First-principles data

AlAgCl4 (P-1) was studied in PBE+D3(BJ), where its electron effective mass m* equals 0.40 mₑ.

r-BN (R3m) was studied in rev-vdW-DF2, where its electron effective mass m* equals 0.50 mₑ.

Within GLLB-SC, a two-dimensional (2D) nanosheet of 1T-HfS2 (3L) (remark: doubtful: the result may have an error that comes from the set-up or the analysis) is found to have an electron effective mass m* of 0.44 mₑ.

ordered Ge0.5Si0.5O2 (C222_1) was studied in PBE, where its electron effective mass m* equals 0.54 mₑ.

Al2AsP (P21/m) was studied in PBE (remark: doubtful), where its electron effective mass m* equals 0.20 mₑ.

A two-dimensional (2D) nanosheet of Pb3SnO4 (I4mm) (2L) was studied in rev-vdW-DF2, where its electron effective mass m* equals 0.51 mₑ.

Within LDA (VWN), rhombohedral MoS2 is found to have an electron effective mass m* of 0.60 mₑ. Measurements on MoS2 (P63/mmc) find an electron mass of 0.85 m_e (approximate, electron-doped surface layer, density of order 1e13 cm-2, ARPES).

ordered KBr0.25Cl0.75 (Im-3m) was studied in r2SCAN+D4, where its electron effective mass m* equals 0.39 mₑ.

Within r2SCAN+D3(BJ)-ATM, SbI3ClF7 (P1) is found to have an electron effective mass m* of 4.10 mₑ.

Within LDA, a sheet of CdCl2 (R-3m) (1 layer) is found to have an electron effective mass m* of 0.44 mₑ.

Within LDA, a two-dimensional (2D) nanosheet of ordered W0.5Mo0.5STe (Cm) (1L) (remark: doubtful) is found to have an electron effective mass m* of 0.63 mₑ.

Within PBE+D3(BJ), Ga6In6Te2SSe9 (P31m) is found to have an electron effective mass m* of 0.08 mₑ.

CdIn2S4 (Ama2) was studied in r2SCAN, where its electron effective mass m* equals 0.22 mₑ. In experiments on CdIn2S4 (Fd-3m), the electron mass is 0.18 m_e.

Within rSCAN, a two-dimensional (2D) nanosheet of Hf3SSe5 (R3) (1L) is found to have an electron effective mass m* of 0.38 mₑ.

Within vdW-DF-cx, a two-dimensional (2D) nanosheet of AlCl3 (C2/m) (1L) (remark: doubtful) is found to have an electron effective mass m* of 1.50 mₑ.

Within PBEsol, ordered Sn0.0625Ge0.3125Si0.625 (P1) (remark: doubtful) is found to have an electron effective mass m* of 0.26 mₑ.

HfSSe (P2_1/m) was studied in r2SCAN+D3(BJ), where its electron effective mass m* equals 0.75 mₑ.

Within r2SCAN, Ta5NbO15 (P1) is found to have an electron effective mass m* of 2.75 mₑ.

ordered Ga0.2Al0.8As (Cm) was studied in r2SCAN (remark: doubtful), where its electron effective mass m* equals 0.33 mₑ.

A two-dimensional (2D) nanosheet of InTe (R3m) (3L) was studied in PBE+D3 (remark: doubtful), where its electron effective mass m* equals 0.12 mₑ.

ordered Al0.75In0.25P0.5Sb0.5 (Fmm2) was studied in LDA, where its electron effective mass m* equals 0.16 mₑ.

Within GFN1-xTB (tight binding), B2NP (Cm) is found to have an electron effective mass m* of 2.22 mₑ.

Al3P2As (Imm2) was studied in PBE+D3 (remark: doubtful), where its electron effective mass m* equals 0.32 mₑ.

Within PBEsol, ordered Zr0.5Ti0.5Sn0.5Si0.5O4 (I-4m2) (remark: doubtful) is found to have an electron effective mass m* of 2.57 mₑ.

In2AlSrLiP4 (P-42m) was studied in PBE, where its electron effective mass m* equals 0.10 mₑ.

Within r2SCAN, a two-dimensional (2D) nanosheet of Mo3SeS2Te3 is found to have an electron effective mass m* of 0.59 mₑ.

Al2ScY3N6 (C2) was studied in PBE, where its electron effective mass m* equals 0.31 mₑ.

LuAsO4 (I4_1/amd) was studied in r2SCAN, where its electron effective mass m* equals 0.43 mₑ.

Al5GaAsP5 (Pmm2) was studied in LDA, where its electron effective mass m* equals 0.32 mₑ.

Ca3AsPO8 (R3m) was studied in r2SCAN, where its electron effective mass m* equals 0.53 mₑ.

Bi2InSbS2Te4 (Pm) was studied in LDA (remark: doubtful: the gap is so narrow that the bands may be inverted), where its electron effective mass m* equals 0.12 mₑ.

Ga6AlScO12 (P1) was studied in r2SCAN, where its electron effective mass m* equals 0.32 mₑ.